First-principles data

MnLiTe$_2$ in I-42d / DFT-r2SCAN / total magnetic moment per atom: 1.0 μ_B/atom
FeKSe$_2$ in C2/c / DFT-r2SCAN / total magnetic moment per atom: 0.0 μ_B/atom
Y2Ni9Ga in Cmmm / DFT-r2SCAN / total magnetic moment per atom: 0.2 μ_B/atom
CuReTi$_3$ in I4mm / DFT-r2SCAN / total magnetic moment per atom: 0.0 μ_B/atom